First-principles data

compound & space group & system & theory & remark & result \\
\hline
Ge(100) (2×1) surface with two H per dimer, one on each dimer atom & - & reaction Ge-H* + ZnEt2 → Ge-Et* + ZnHEt (ligand's swap with surface hydrogen), 1.28 nm² surface cell & ωB97M-V//r2SCAN+rVV10 with a CCSD(T) cluster correction & not checked against measurements & adsorption energy before reaction (negative if bound) -0.62 eV; reaction energy (from the separated reactants to the separated products) -0.19 eV; reaction energy (from the separated reactants to the adsorbed products, before desorption) -0.71 eV; desorption energy of the gaseous product 0.52 eV \\
InGaZnO4 & P2/m & N on O's site next to Zn on Ga's site, with its cations ordered, on the O site with 2 Ga + 2 Zn neighbours at a mean 1.99 Å, net spin 2 μB at charge +2 and 1 μB at charge +1, in a metastable form at charge +2 & DD-r2SCAN & one charge is never the lowest (negative U) & mass-weighted displacement ΔQ between the charge states (+2/+1) 4.64 amu^½ Å; largest displacement of an atom between the charge states (+2/+1) 0.39 Å \\
H at an interstitial site in a-SnO$_{2}$ & - & - & HSE & a learned potential made the glass; not checked against measurements; only 6 of 18 sites gave a value; in r2SCAN it would probably ionise first at some sites & standard deviation over sites of the lowest single-hop barrier (charge -1, H moves among the metals) 0.73 eV \\
amorphous SiO2 on amorphous InGaZnO4 & - & O atom (bonded to 1 H at 0.99 Å, 2 Zn at 2.00 to 2.09 Å and 1 In at 2.21 Å; bonded to the added H; 3.4 Å into the amorphous InGaZnO4 from the interface) at interstitial H (charge +1; 2.5 Å into the amorphous InGaZnO4 from the interface) in a stack & HSE06 ΔSCF & atoms' shifts narrowly missed their lab check; one small model of the interface & core-level O 1s binding-energy shift (relative to the same atom without the defect) 1.63 eV \\
bare Ta(110) facet & - & reaction BCl3 → BCl2* + Cl* (dissociative adsorption), 1.23 nm² surface cell & RPBE//r2SCAN+rVV10 & not checked against measurements & adsorption energy before reaction (negative if bound) -1.15 eV; reaction energy (from the separated reactants to the product) -2.28 eV; reaction energy (from the separated reactants to the product, at the best site found) -2.38 eV \\
parallel bilayer of MgCl2 on GaS in AbbA AbC stacking & - & stacking sequence read from the bottom up, capital letters denote anions, lattice-matched by strain & optB86b-vdW & not checked against measurements & energy relative to AbbA BcA stacking 53.32 meV per unit cell; interlayer spacing between the facing atomic planes 3.665 Å; electrostatic potential step (vacuum above minus below) 51.4 mV \\
hydroxylated α-Al2O3(0001), with 15.3 bridging OH per nm² & - & reaction O-H* + SiH3Me → O-SiH2Me* + H2 (first ligand exchange), 1.37 nm² cell & r2SCAN+rVV10 & - & length of the new Si-O bond in the product 1.63 Å \\
hydroxylated m-HfO$_{2}$($\bar{1}$11) slab with 2.3 singly coordinated and 2.3 bridge-bonded OH groups per nm² of surface & - & surface Hf atom (bonded to 6 O, and to N of the adsorbate; 1.5 Å below the adsorbate-free surface's top heavy atom) beside the adsorbed product of the step O-H* + SiH2(NEt2)2 → O-SiH2(NEt2)* + HNEt2, surface coverage 0.76 nm⁻² & r2SCAN+rVV10 & the product may have lower forms & shortest bond length Hf-O 2.07 Å; longest bond length Hf-O 2.21 Å; bond length Hf-N (to the adsorbate) 2.62 Å \\
bare Co(0001) & - & C atom (bonded to H and 2 C, and to 2 Co of the surface) of intact adsorbed CoCp2, coverage 1.19 per nm² & RPBE ΔSCF on r2SCAN+rVV10 geometries & its lab check passed, but had no case like this; partly dissociated, with a bond stretched by over 18%; at best metastable, as a reacted form is lower & core-level C 1s binding energy (from the Fermi level, calibrated to one measured line) 284.54 eV \\
fluorinated wurtzite ZnO(10-10), with 11.9 F per nm² & - & surface Zn atom (bonded to 2 F and O, and to Cl of the adsorbate; 1.2 Å below the adsorbate-free surface's top heavy atom) beside reacted TaCl5 (split into Cl4Ta (on F, O and Zn) and Cl (on Zn)), coverage 0.75 per nm² & r2SCAN on r2SCAN+rVV10 geometries & the surface is metastable, as it has a lower form; other products may be lower & Bader charge of Zn (ground state) 1.37 e; Bader charge of Zn (with the core hole, counting its charge) 1.96 e \\
aqueous equilibrium [Cu(H2PO4)2(H2O)4] + H2PO4⁻ ⇌ [Cu(H2PO4)3(H2O)2]⁻ + 2 H2O & - & ligand, in any protonation state: phosphate & ωB97M-V/SMD//B3LYP-D4 with no outer waters & this method missed its lab check; the method's mean absolute error on like measurements is 9.3 log units & log10 of the binding constant at 25 °C 5.2; standard Gibbs energy of reaction at 25 °C -29.8 kJ/mol \\
3C-GaP & - & complex formed by silicon replacing gallium and a missing phosphorus atom (Si$_{\mathrm{Ga}}$–v$_{\mathrm{P}}$), charge +1, spin 1/2, about Cs symmetry, nucleus: P with 1 Si at 2.29 Å and 3 Ga at 2.39 Å, 2.29 Å from the atom with the most spin & DD-PBE0 on HSE06 geometries & this charge is never the stable one; the isotropic part lacks core polarization & isotropic ³¹P hyperfine coupling a 52.7 MHz; axial ³¹P hyperfine coupling b (A∥ = a + 2b) 13.2 MHz \\
gas-phase reaction IrHCl2 → IrCl + HCl & - & - & CCSD(T)//PBE0-D3(BJ) & not checked against measurements; the saddle lies below the separated products; the program warned about an electronic state & activation enthalpy at 298 K (one step) 140.8 kJ/mol \\
monoclinic ZrO2 & P21/c & Pt on Zr's site, net spin 1 μB at charge +1 and 0 μB at charge 0 & r²SCAN & - & mass-weighted displacement ΔQ between the charge states (+1/0) 1.45 amu^½ Å; largest displacement of an atom between the charge states (+1/0) 0.09 Å \\
3.0×10²¹ cm⁻³ Mn-doped SiC (polytype 4H, P63mc, C-site dopant fraction 6.25%) & - & periodic array of neutral dopants, site beside 4 Si (hexagonal), at the undoped r2SCAN lattice, site symmetry m, no spin-orbit coupling & LAK on r2SCAN geometries & not checked against measurements; another form is close in energy, and other methods may prefer it; one dopant per cell can't show mixed charge states & number of free carriers per dopant in the host's bands 0.00 \\
one Al atom on free-standing monolayer 1T-ZrS2 with one S vacancy in the upper face & - & - & RPBE on r2SCAN+rVV10 geometries & the same calculation in r2SCAN+rVV10 missed its lab check & energy relative to an adatom on the pristine sheet (at its deepest site) 0.05 eV; energy relative to an adatom on the pristine sheet (at the transition state for passing through) 1.87 eV \\
HfO2 on Si(001) & - & O vacancy (charge 0; 1.0 Å into the amorphous HfO2 from the interface; nearest its centre are Si at 1.3 Å, Hf at 1.9 Å and O at 2.3 Å) in a stack & PBEsol on HSE06 geometries & atoms' shifts narrowly missed their lab check; one small model of the interface & initial-state O 1s binding-energy shift caused by the defect (mean over 2 atoms 3.1 Å from the defect's centre) 0.05 eV; initial-state Si 2p binding-energy shift caused by the defect (one atom 3.2 Å from the defect's centre) 0.01 eV; initial-state O 1s binding-energy shift caused by the defect (one atom 3.2 Å from the defect's centre) 0.03 eV; initial-state O 1s binding-energy shift caused by the defect (one atom 3.3 Å from the defect's centre) 0.02 eV; initial-state Si 2p binding-energy shift caused by the defect (one atom 3.3 Å from the defect's centre) -0.02 eV; initial-state Hf 4f binding-energy shift caused by the defect (one atom 3.7 Å from the defect's centre) -0.01 eV \\
alpha-quartz SiO$_{2}$ & P3$_{2}$21, trigonal & complex formed by boron replacing silicon and potassium in an interstitial position (B$_{\mathrm{Si}}$–K$_{\mathrm{i}}$), defect charge +1, electron spin 1/2, point symmetry ~C1 & DD-PBE0 on HSE06 geometries & - & net spin on all the B atoms 0.00 electrons; net spin on all the K atoms 0.00 electrons; net spin on all the O atoms 1.01 electrons; net spin on all the Si atoms 0.00 electrons \\
bare (111)-oriented aluminum surface & - & C atom (bonded to 3 H and C; one of 4 alike) of intact adsorbed Si(OEt)4, surface coverage 0.91 nm⁻² & r2SCAN ΔSCF on r2SCAN+rVV10 geometries & not checked against measurements; the hole is probably overscreened in this small cell; a charge-transfer final state, so the main line may lie higher & core-level C 1s binding-energy shift (relative to C bonded to 3 H and C in gaseous Si(OEt)4, after adding the adsorbate-free surface's work function) 0.11 eV; final-state (screening) part of the C 1s shift (relative to C bonded to 3 H and C in gaseous Si(OEt)4, after adding the adsorbate-free surface's work function) -1.14 eV \\
gas-phase protolysis Si(CH3)3(N(CH3)2) + CH3C(O)OH → Si(CH3)2(N(CH3)2)(OC(CH3)(O)) + CH4 & - & - & r2SCAN-D4//ωB97X-D3(BJ) & - & reaction enthalpy at 298 K -120.5 kJ/mol \\
amorphous HfAl2O5 & - & reaction Hf-O + NH3 → Hf-NH2 + H-O of one molecule with one Hf-O bond, at one 1.96 Å bond picked for a low product, with the attacked Hf bonded to 6 O, and the leaving O to 2 Hf at an angle of 139° to the bond & rev-vdW-DF2 on r2SCAN+rVV10 geometries & the same calculation in r2SCAN+rVV10 missed its lab check on reaction energies; a learned potential made the glass; other bonds change too; the search is unsure in glasses with a metal & reaction energy (from the free gas and the empty glass, negative if favourable) -0.24 eV \\
splitting of surface-bound H$_{2}$O$_{2}$ into 2 surface-bound OH fragments on rhodium(111) with a pre-existing chlorine coverage of 6.0 atoms per nm² & - & surface cell area 1.01 nm² & optB88-vdW//rev-vdW-DF2 & not checked against measurements; an adsorbed state may be short-lived & reaction energy (each species adsorbed separately) -2.18 eV \\
AlF$_{3}$ & - & knocked-on fluorine atom, 176-atom α-AlF$_{3}$ supercell at 0 K, 2-fold Al-coordinated recoil atom, kicked ≈3° from a bond, back away from the neighbour, 29° to the nearest bond, 57° off the c axis, b = 0.8 Å for the F atom 5.0 Å ahead, one trajectory, T$_{recoil}$ = 39.1 eV & r2SCAN molecular dynamics & - & kinetic energy of the struck atom (at 2.82 fs) 34.38 eV; kinetic energy of the struck atom (at 3.97 fs) 28.48 eV; kinetic energy of the struck atom (at 6.44 fs) 17.88 eV; kinetic energy of the struck atom (at 9.54 fs) 14.51 eV; kinetic energy of the struck atom (at 14.05 fs) 11.26 eV; kinetic energy of the struck atom (at 20.32 fs) 5.36 eV \\
Ga dangling bond back-bonded to three N atoms near the Al$_{2}$O$_{3}$/Al$_{0.25}$Ga$_{0.75}$N(0001) interface & - & 0.9 Å into the Al0.25Ga0.75N from interface 1, the Ga face, (0001), of Al0.25Ga0.75N against Al2O3, total charge 0, reaction: Ga• + HCl → Ga-Cl + H & RPBE & one path at one site in one model; not checked against measurements & reaction energy from separated reactants to separated products 2.47 eV \\
ligand-exchange pathway from W(CH$_{3}$)$_{6}$ + Zn(C$_{2}$H$_{5}$)$_{2}$ to W(C$_{2}$H$_{5}$)(CH$_{3}$)$_{5}$ + Zn(C$_{2}$H$_{5}$)(CH$_{3}$) in the gas phase & - & - & ωB97M-V//ωB97X-D3(BJ) & not checked against measurements & reaction enthalpy at 298 K -20.9 kJ/mol; Gibbs energy of reaction at 100 °C and 1 bar -15.4 kJ/mol; Gibbs energy of reaction at 200 °C and 1 bar -14.5 kJ/mol; Gibbs energy of reaction at 300 °C and 1 bar -13.6 kJ/mol; Gibbs energy of reaction at 400 °C and 1 bar -12.9 kJ/mol \\
interstitial C near the interface of HfO2/SiO2 on Si(001) (model 2) & - & 0.1 Å into the amorphous SiO2 from interface 3, the second interface of SiO2 with HfO2, bonded to 2 O + 1 Si at charge +2, bonded to 1 Hf + 1 O + 1 Si at charge -1 & TASK & one site in one model; one charge is only metastable; includes a wider rearrangement of the stack; not converged with the cell's size; the same calculation in HSE06 missed its lab check & transition level above valence band of Si (+1/0) -0.22 eV \\
the gas-phase protolysis In(OH)Cl2 + H2O → In(OH)2Cl + HCl & - & - & ωB97X-D3(BJ) & - & In-Cl distance (reacting bond in the first reactant) 2.28 Å; In-Cl Mayer bond order (reacting bond in the first reactant) 1.05; Hirshfeld charge on the In in the first reactant 0.72 e; H-O distance (reacting bond in the second reactant) 0.96 Å; H-O Mayer bond order (reacting bond in the second reactant) 1.00 \\
amorphous In-Ga-Zn-O (In:Ga:Zn = 3:2:1) & - & In atom (with a share of the trapped electrons; neighbours O at 2.08, 2.13, 2.16 and 2.19 Å; nearest metal In at 2.90 Å; 4.51 Å from the defect) at interstitial H (charge -1; as a hydroxyl; nearest metals Ga at 2.4 Å, In at 2.5 Å, In at 2.8 Å, In at 3.0 Å and In at 3.6 Å) & r²SCAN & such values missed their lab check, which had only other elements; a learned potential made the glass; it may ionize in a larger cell; metals trap two of the electrons, and in HSE06 such forms are almost never as stable as charge +1 & quadrupole coupling C_Q of ¹¹⁵In 121 MHz; field-gradient asymmetry η 0.46 \\
wurtzite AlN & P63mc & Be on Al's site next to Ge on Al's site, charge -1, spin 1/2, about Cs symmetry, nucleus: Be with 4 N at 1.79 to 1.84 Å, part of the defect, 3.15 Å from the atom with the most spin & HSE & this charge is never the stable one & principal ⁹Be hyperfine value (smallest in size) -2.28 MHz; principal ⁹Be hyperfine value (middle in size) -2.36 MHz; principal ⁹Be hyperfine value (largest in size) -3.74 MHz \\
gas-phase dissociation Ru(CO)4(py)⁺ → Ru(CO)4⁺ + pyridine & - & py: pyridine & ωB97M-V//ωB97X-D3(BJ) & not checked against measurements; far from the other functionals & dissociation energy at 0 K 1.82 eV \\
amorphous Ga-Zn oxide (Ga:Zn = 5:1) & - & Ga atom (with a share of the trapped electrons; neighbours O at 1.85, 1.97 and 2.01 Å; nearest metal Ga at 2.51 Å; 1.44 Å from the defect) at an O vacancy (charge 0; the missing O was bonded to 3 Ga; nearest metals Ga at 1.3 Å, Ga at 1.4 Å, Ga at 3.0 Å, Ga at 3.2 Å and Ga at 3.5 Å) & LAK ΔSCF on r2SCAN geometries & not checked against measurements; a learned potential made the glass; includes a lasting rearrangement of the glass & core-level Ga 2p binding-energy shift (relative to its element's mean in the defect-free film) -0.11 eV \\
lone Co adatom on the Ga-alloyed Cu(100) surface, with Ga in 25% of top-layer sites & - & - & r2SCAN+rVV10 & the added element's arrangement is assumed & distance to the nearest Ga atom (at its lowest site) 2.41 Å; height above the clean surface's outermost atom (at its lowest site) 1.49 Å; Bader charge (at its lowest site) 0.12 e; magnitude of its Hirshfeld spin moment (at its lowest site) 2.08 μB \\